Computed values

When MoSi2-type Ti2Zn in I4/mmm is calculated with GGA-PBEsol, the a-axis lattice constant is 2.965 Å, the lattice constant c is 10.69 Å, the volumetric mass density is 5.693 g/cm^3, the average nearest-neighbor distance is 2.731 Å and the minimum nearest-neighbour distance is 2.731 Å. As measured, Ti2Zn (I4/mmm) has a = 3.036, c = 10.678 Å (C11_b (MoSi2 type)).